Formula & Case & Theory & Remark & Result \\
\hline
Si(100)-(2×1), with one H on each dimer atom & band of the N-C stretch of CH2 bonded to C and N (mixed with the rock of CH3 bonded to C; the higher in wavenumber of 2 such; one mode per cell) at the reacting site after the step Si-H* + Hf(NEt2)4 → Si-Hf(NEt2)3* + HNEt2, 1.2 nm² cell & r2SCAN+rVV10 & the product may have lower forms & mean bond length ⟨r⟩ of the stretching bonds 1.451 Å; Cartesian harmonic force constant k coupling the two atoms along their bond 19.0 eV/Å²; proportion of the band due to the named motion 33 % \\
α-cristobalite SiO$_2$(101) slab bearing 4.9 single silanols (≡Si-OH) per square nanometer of surface & band of the Mo-Cl stretch of Cl bonded to Mo (mixed with the skeletal bend at Mo bonded to Cl and three O; one mode per cell) at the reacting site after the step O-SiMe3* + MoO2Cl2 → O-MoO2Cl* + SiMe3Cl (earlier: SiMe3(NMe2) binds at O-H and loses NMe2 as HNMe2), supercell cross-section 1.6 nm² & rev-vdW-DF2 & the product may have lower forms & mean bond length ⟨r⟩ of the stretching bonds 2.275 Å \\
hydroxylated α-Al2O3(0001), with 15.3 bridging OH per nm² & band of the symmetric Si-C stretch of CH3 bonded to Si (one mode per cell) at the reacting site before the step O-SiMe3* + TiCl4 → O-TiCl3* + SiMe3Cl (earlier: SiMe3(NMe2) binds at O-H and loses NMe2 as HNMe2), 1.4 nm² cell & rev-vdW-DF2 & - & mean bond length ⟨r⟩ of the stretching bonds 1.894 Å \\
hydroxylated monoclinic HfO2(-111), with 2.3 terminal OH and 2.3 bridging OH per nm² & band of the symmetric W-F stretch of F bonded to W (one mode per cell) at the reacting site after the step O-H* + WF6 → O-WF5* + HF, 1.3 nm² cell & DFT-PBEsol & other bonds also changed, which the equation doesn't show; the product may have lower forms & mean bond length ⟨r⟩ of the stretching bonds 1.852 Å \\
pristine Ru(0001) & band of the symmetric Ru-Si stretch of SiH bonded to three Ru (one mode per cell) at the reacting site after the step SiH3* → SiH2* + H* (earlier: SiH4 dissociates at its bond to H), supercell cross-section 1.0 nm² & DFT-PBEsol & other bonds also changed, which the equation doesn't show; the product may have lower forms & mean bond length ⟨r⟩ of the stretching bonds 2.352 Å \\